R-3m PdCoO2(0001) on I4/mcm Ta5Ge3(101) / r2SCAN+rVV10 / work of separation 5.14 J/m² / shortest distance across 2.42 Å / contact potential 0.116 eV
Ru(0001) in contact with La2SiO5(100) (X1 oxyorthosilicate structure) / r2SCAN+rVV10 (remark: this method failed a lab check: a work of adhesion's change between two substrates) / work of separation 1.09 J/m² / work of adhesion (at most twice the metal's surface energy) 1.09 J/m² / contact angle 132 degrees
cubic CoSi2(110)/orthorhombic AlGaN2(100) [wurtzite (11-20)] junction / r2SCAN+rVV10 (remark: this method failed a lab check: work of separation) / work of separation 2.36 J/m²
cubic NaF(100)/tetragonal AgInTe2(001) junction / r2SCAN+rVV10 / work of separation 0.128 J/m² / shortest distance across 2.90 Å / interface dipole -0.486 eV
P42/mnm IrO2(100) on P63/mmc Tm(0001) / r2SCAN+rVV10 / work of separation 8.20 J/m² / shortest distance across 2.07 Å / contact potential 2.64 eV
orthorhombic ZnSiN2(010)/orthorhombic MgSiN2(010) junction / r2SCAN+rVV10 / work of separation 4.84 J/m² / shortest distance across 1.75 Å / interface dipole 0.978 eV
hexagonal CdS(11-20)/cubic CdTe(110) junction / r2SCAN+rVV10 / work of separation 0.216 J/m² / shortest distance across 2.61 Å / interface dipole 0.117 eV
hexagonal NdGa2(0001)/cubic AlSb(111)A junction, fit 4 / r2SCAN+rVV10 (remark: this method failed a lab check: work of separation) / work of separation 2.24 J/m²